At the r²SCAN level, F on O's site in amorphous InGaZnO4 of low density (4.75 g/cm³) (charge -1, as a fluoride ion, with two electrons trapped near it, with F bonded to Ga at 1.85 Å, Zn at 2.09 Å, Zn at 2.35 Å) (remark: a learned potential made the glass; in a larger cell the conduction band may take its electrons) shows a highest harmonic vibrational frequency of the defect atoms (host fixed) of 464 1/cm and a Bader partial charge on that fluorine of -0.79 e.
According to RPBE//r2SCAN+rVV10, the reaction Al(py)* + 3 F* → Al vacancy + AlF3(py)(g) (py = pyridine) at a top Al atom (originally bonded to 4 F and 2 O) on amorphous AlOF (in a rebuilt form of the surface, 1.39 nm² cell) (remark: not checked against measurements; a state may be metastable; one site of one small amorphous model) has an etch product desorption energy of 1.80 eV.